First-principles data

| formula | case | theory | remark | result |
|---|---|---|---|---|
| amorphous gallium-zinc oxide (1:1 Ga:Zn) | Ga atom (bonded to 4 O; 2.68 Å from the defect) at an O vacancy holding one H (charge +1; as H on metal; the missing O was bonded to 2 Ga and 1 Zn; nearest metals Ga at 1.8 Å, Ga at 2.7 Å, Zn at 3.0 Å, Zn at 3.5 Å and Ga at 3.6 Å) | HSE06 on r2SCAN geometries | such values missed their lab check; a learned potential made the glass | quadrupole coupling C_Q of ⁷¹Ga 34.4 MHz |
| amorphous indium-gallium oxide (1:5 In:Ga) | Ga atom (bonded to 5 O; 2.95 Å from the defect) at an O vacancy holding two H (charge +2; as one H on metal and a hydroxyl; the missing O was bonded to 1 In and 2 Ga; nearest metals Ga at 1.8 Å, Ga at 1.9 Å, In at 2.5 Å, Ga at 3.2 Å and Ga at 3.6 Å) | LAK on r2SCAN geometries | such values missed their lab check; a learned potential made the glass | quadrupole coupling C_Q of ⁷¹Ga -5.1 MHz |
| amorphous In-Ga oxide (In:Ga = 1:1) | Ga atom (bonded to 4 O at 1.83 to 1.87 Å), defect-free, quenched sample 8 | HSE06 on r2SCAN geometries | such values missed their lab check; a learned potential made the glass | quadrupole coupling C_Q of ⁷¹Ga -18.2 MHz |
| amorphous gallium-zinc oxide (5:1 Ga:Zn) | Ga atom (bonded to 4 O; 2.71 Å from the defect) at an O vacancy (charge +2; the missing O was bonded to 3 Ga; nearest metals Ga at 1.7 Å, Ga at 2.4 Å, Ga at 2.7 Å, Ga at 2.9 Å and Ga at 3.2 Å) | HSE06 on r2SCAN geometries | such values missed their lab check; a learned potential made the glass | quadrupole coupling C_Q of ⁷¹Ga 19.3 MHz |
| amorphous Ga2O3 | Ga atom (bonded to 4 O; 3.45 Å from the defect) at an O vacancy holding two H (charge 0; as two H on metals; the missing O was bonded to 3 Ga; nearest metals Ga at 1.7 Å, Ga at 2.1 Å, Ga at 2.9 Å, Ga at 3.2 Å and Ga at 3.5 Å) | DFT (r2SCAN) | such values missed their lab check; a learned potential made the glass | quadrupole coupling C_Q of ⁷¹Ga 20.4 MHz; field-gradient asymmetry η 0.86 |
| amorphous gallium-zinc oxide (2:1 Ga:Zn) | Ga atom (bonded to 4 O at 1.82 to 1.90 Å), pristine, quenched model 5 | HSE06 on r2SCAN geometries | such values missed their lab check; a learned potential made the glass | quadrupole coupling C_Q of ⁷¹Ga 19.6 MHz |
| amorphous multicomponent oxide with In, Ga and Zn cations in a mole ratio of 1:3:6 | Ga atom (bonded to 4 O; 3.16 Å from the defect) at interstitial H (charge -1; as H on metal; nearest metals Zn at 1.7 Å, Zn at 1.8 Å, Zn at 1.9 Å, Zn at 2.4 Å and Ga at 3.1 Å) | LAK on r2SCAN geometries | such values missed their lab check; a learned potential made the glass; usually not the lowest form at this charge; includes a lasting rearrangement of the glass | quadrupole coupling C_Q of ⁷¹Ga 8.4 MHz |
| amorphous indium-gallium oxide (3:1 In:Ga) | Ga atom (bonded to 4 O at 1.80 to 1.88 Å), pristine, quenched model 7 | DFT (r2SCAN) | such values missed their lab check; a learned potential made the glass | quadrupole coupling C_Q of ⁷¹Ga 17.9 MHz; field-gradient asymmetry η 0.73 |
| amorphous multicomponent oxide with In, Ga and Zn cations in a mole ratio of 2:3:1 | Ga atom (bonded to 5 O; 3.67 Å from the defect) at interstitial H (charge -1; as H on metal; nearest metals In at 1.7 Å, In at 3.0 Å, Ga at 3.1 Å, Ga at 3.3 Å and Ga at 3.6 Å) | HSE06 on r2SCAN geometries | such values missed their lab check; a learned potential made the glass; usually not the lowest form at this charge; the sign means little, as η is near 1 | quadrupole coupling C_Q of ⁷¹Ga 10.8 MHz |
| amorphous multicomponent oxide with In, Ga and Zn cations in a mole ratio of 3:1:1 | Ga atom (bonded to 5 O; to 6 O without the defect; 2.24 Å from the defect) at an O vacancy holding two H (charge +2; as one H on metal and a hydroxyl; the missing O was bonded to 1 In and 2 Ga; nearest metals Ga at 1.9 Å, Ga at 2.2 Å, In at 2.8 Å, In at 3.4 Å and In at 3.5 Å) | HSE06 on r2SCAN geometries | such values missed their lab check; a learned potential made the glass | quadrupole coupling C_Q of ⁷¹Ga 22.3 MHz |
| amorphous indium-gallium oxide (1:2 In:Ga) | Ga atom (bonded to 5 O; 3.73 Å from the defect) at interstitial H (charge +1; as a hydroxyl; nearest metals Ga at 2.4 Å, In at 2.6 Å, In at 2.7 Å, In at 2.9 Å and Ga at 3.1 Å) | LAK on r2SCAN geometries | such values missed their lab check; a learned potential made the glass; the sign means little, as η is near 1 | quadrupole coupling C_Q of ⁷¹Ga -15.9 MHz |
| amorphous multicomponent oxide with In, Ga and Zn cations in a mole ratio of 3:2:1 | Ga atom (bonded to 5 O; 3.05 Å from the defect) at interstitial H (charge +1; as a hydroxyl; nearest metals Ga at 2.4 Å, In at 2.6 Å, Ga at 2.7 Å, Ga at 3.1 Å and Ga at 3.2 Å) | DFT (r2SCAN) | such values missed their lab check; a learned potential made the glass; includes a lasting rearrangement of the glass; the sign means little, as η is near 1 | quadrupole coupling C_Q of ⁷¹Ga -16.2 MHz; field-gradient asymmetry η 0.98 |